Crystal	Case	Method	Remark	Energy of solution of Sc from cubic bixbyite Sc2O3, releasing monoclinic ZrO2 [eV per Sc]	Magnitude of the change in the vacuum-level step ΔE_vac due to doping [eV]
free-standing ZrO2 slab (parent phase: polar orthorhombic Pca21, orientation: (100), cation layers: 6)	c is the polar axis, 1×2 cell, bare, 2 Sc substituting Zr plus 1 missing O per 51 Å² cell, in the film's middle layers	r²SCAN on r²SCAN+rVV10 geometries	not checked against measurements; includes a rearrangement of a face	0.586	0.20